crystal	space group	system	theory	remark	electron effective mass m* [m_e]	observed
cubic dirubidium sulfide	-	-	WC	-	0.34	-
Ba3Al3SiGe2H3	R3	-	r2SCAN+D3(BJ)	-	0.26	-
rock-salt rubidium iodide	-	external pressure of 4 GPa	GLLB-SC	-	0.49	RbI (Fm-3m) at ambient pressure: electron mass = 0.72 m_e (polaron mass, cyclotron resonance)
zinc germanium dinitride	R-3m, #166	-	LDA	-	0.45	-
ordered Sc0.5In0.5N	P3m1, #156	-	r²SCAN	-	0.22	-
tetragonal lead(II) titanate	-	external pressure of 15 GPa	GGA-PBE	doubtful	0.68	-
ordered Mg0.5Cd0.5Se	R-3m, #166	cell parameters taken from MgZnSe2	GLLB-SC	-	0.26	-
YGaN2	P-4m2	+1.5% biaxial strain in the (110) plane	GGA-PBEsol	-	0.22	-